A neutral germanium vacancy defect (Vac$_{\mathrm{Ge}}$) (site 5 of 6) in Ge$_3$C (P3m1) (32-atom cell) was studied in AM05, where its density of electronic states g(E) within roughly 0.4 eV on either side of the Fermi level equals 0.204 states/eV per atom. A neutral Ru vacancy in BiRuO3 (R3c) (30-atom cell) was studied in PBEsol (remark: doubtful), where its density of electronic states g(E) within roughly 0.4 eV on either side of the Fermi level equals 0.646 states/eV per atom.